r2SCAN+rVV10 predicts that a neutral B atom on Al's site in H-passivated AlN(0001) (75% H coverage of the top-layer atoms, lateral cell area 1.00 nm²) has a Bader charge of the B atom (in the top atomic layer (a covered site)) of 2.08 e, a Bader charge of the B atom (in the top atomic layer (a threefold site)) of 2.26 e, a QTAIM charge of the B atom in the third atomic layer of 2.19 e and a QTAIM charge of the B atom in the fifth atomic layer of 2.18 e.

r2SCAN+rVV10 predicts that a neutral B atom on In's site in clean (110) surface of InAs (1.57 nm² supercell) has a Bader partial charge on boron in the outermost atomic layer of 0.12 e, a net Bader charge on the B atom in the second atomic layer of 0.22 e, a QTAIM charge of the B atom in the third atomic layer of 0.25 e, a net Bader charge of the boron atom in the fourth atomic layer of 0.26 e and a B Bader charge, sixth atomic layer of 0.26 e.

r2SCAN meta-GGA predicts that interstitial B (B_i) in ordered Mg0.125Zn0.875Se (F-43m) (alloy with an ordered atomic arrangement) has a boron Bader net charge at a total defect charge of +1 of 0.47 e, a boron Bader net charge at a total defect charge of 0 of 0.23 e and a boron Bader net charge at a total defect charge of -1 of 0.09 e.

r2SCAN meta-GGA gives interstitial B (B_i) in ordered AlSb0.125As0.875 (F-43m) (alloy with an ordered atomic arrangement) (remark: this charge state isn't settled) a boron Bader net charge at a total defect charge of +3 of -2.51 e.